Simulation summary

ZnTiGa2 [P4/mmm] | DFT-PBEsol | theoretical band gap: 0.00 eV
C<sub>2</sub>H<sub>4</sub>P<sub>4</sub> [Cc], at 1.5 GPa | HSE06+D3 (remark: without LO-TO splitting) | top zone-centre optical mode: 3132 cm-1
Ti4WCo [Cmmm] | MACE-MPA-0 (machine-learned potential) | bulk modulus B<sub>0</sub>: 140 GPa
dinickel phosphide [I4/mcm] | DFT (r2SCAN) | N(E) within ~0.4 eV of E<sub>F</sub>: 0.569 states/eV per atom
C<sub>4</sub>H<sub>3</sub>IN<sub>2</sub> [Pnma] | r2SCAN+D3(BJ) | conduction-band effective mass: 1.03 m₀
Al<sub>2</sub>Co<sub>3</sub>Ru [Cm] | DFT-PBEsol | N(E) within ~0.2 eV of E<sub>F</sub>: 1.202 states/eV per atom | spin polarization P close to the Fermi level: -22.15 % | largest atomic spin magnetic moment: 0.819 μ_B
ScPt2Pb [Cmcm] | HSE03 | volume: 19.5 Å3/atom
calcium nitride [P6<sub>3</sub>/mmc] | DFT-PBEsol | modulus of rigidity (Hill average): 31.28 GPa | E<sub>VRH</sub>: 81.94 GPa | C<sub>11</sub>: 115.2 GPa | C<sub>12</sub>: 71.86 GPa | C<sub>13</sub>: 43.16 GPa
Li3SbS4 [I4/mmm], at 4.5 GPa | hybrid DFT (HSE06) | theoretical band gap: 0.00 eV
Al<sub>4</sub>BaPbS<sub>8</sub> [P422], -1.5% equibiaxial strain in (100) | hybrid DFT (HSE06) | volume: 24.0 Å3/atom
AlBiInP [P3m1], lattice fixed to that of InAlPSb | DFT-PBEsol | C<sub>44</sub>: 17.91 GPa | Poisson's ratio (Voigt–Reuss–Hill average): 0.335 | polycrystalline longitudinal elastic wave velocity v<sub>l</sub>: 4.047 km/s | transverse sound velocity v<sub>t</sub> of the polycrystalline aggregate: 2.017 km/s | Debye temperature from elastic constants: 224.0 K
FGeSr [R-3m] | DFT-PBEsol | reciprocal of the direction-averaged inverse hole effective mass: 0.970 m₀ | modulus of rigidity (Hill average): 36.25 GPa | E<sub>VRH</sub>: 90.40 GPa | C<sub>11</sub>: 112.4 GPa | C<sub>12</sub>: 41.43 GPa